Computed values

Within SevenNet-l3i5 (machine-learned potential), Au<sub>5</sub>In (No. 155) is found to have a shear modulus (Hill average) of 9.22 GPa, a Young's modulus (Hill average) of 26.94 GPa, an elastic constant C11 of 159.7 GPa, an elastic constant C12 of 132.6 GPa, an elastic constant C13 of 107.5 GPa and an elastic constant C33 of 109.7 GPa.

Within r2SCAN, Ti3Ge2 (P4/mbm) is found to have a density of states within about 0.2 eV of the Fermi level of 0.773 states/eV per atom.

Within r2SCAN+rVV10, YPt2Ni3 (P6/mmm) is found to have a density of states within about 0.4 eV of the Fermi level of 0.780 states/eV per atom, a spin polarisation near the Fermi level of -43.83 % and a largest spin moment on one atom of 0.647 μB.

Within r2SCAN+SOC, MgV<sub>2</sub>Ga<sub>4</sub> (No. 139) is found to have a density of states within about 0.4 eV of the Fermi level of 0.500 states/eV per atom.